First-principles data

Ga2ScAlO6 in R3
functional: MACE-MPA-0 (machine-learned potential)
bulk modulus: 185 GPa

tungsten
functional: PBE
bulk modulus: 303 GPa
measured: bulk modulus 310 GPa (bcc)

IrPtCoAl3 in P4mm
functional: MACE-MPA-0 (machine-learned potential)
remark: doubtful: it relaxed to a cell whose proportions differ from the given one's by over 8%
bulk modulus: 216 GPa

cuprite (cuprous oxide)
functional: MACE-MPA-0 (machine-learned potential)
bulk modulus: 115 GPa
measured: bulk modulus 105 GPa